Simulation summary

formula, symmetry, system, functional, remark, density ρ [g/cm3], average nearest-neighbour interatomic distance [Å], minimum first-shell distance around Cl [Å], first-shell Cl bond distance (max.) [Å], ΔV/V [%]
monoclinic SnCl₃, C2/m, at 6 gigapascals, r2SCAN+D3(BJ), "doubtful: the cells may differ in a second way, such as a distortion that only some of them made, so their differences needn't come from the stated change", 3.999, 2.346, 2.312, 2.448, -31.90